(100)-oriented Al1 Ca1 Ga1 Zn2 surface (Imm2), 12.2-Å-thick slab / mBEEF (remark: doubtful) / electronic density of states near the Fermi level (within about 0.2 eV): 0.400 states/eV per atom